Calculated properties

PBEsol run on NbAs2 [C2/m], +1% uniaxial strain along [100] finished: longest distance from As to its first shell of neighbours = 3.064 Å, mean transverse strain = -0.205 %
GW (G0W0 from PBE) run on rock-salt sodium bromide [Fm-3m, no. 225], +1.5% (111) biaxial strain, out-of-plane dimension fixed finished: computed band gap = 6.37 eV [observed: unstrained NaBr (rock-salt, Fm-3m): band gap 7.5 eV (approximate)]